Relaxed structures from a DFT study of the gas-phase ligand exchange NbH2F3 + BH3 → NbH3F2 + BH2F

They can include metastable forms and fragments. Learned potentials proposed many of the starting structures.

The reactants' complex (1 B, 3 F, 5 H and 1 Nb atoms, singlet), relaxed in ωB97X-D3(BJ):
10
pbc="F F F"
Nb -0.853 0.138 -0.031
F -0.88 1.843 0.69
F -2.584 0.382 -0.69
F -1.405 -1.39 0.857
H -0.541 0 -1.72
H 0.734 -0.052 1.291
B 1.338 -0.207 0.2
H 0.683 -1.123 -0.365
H 0.998 0.807 -0.464
H 2.509 -0.397 0.232
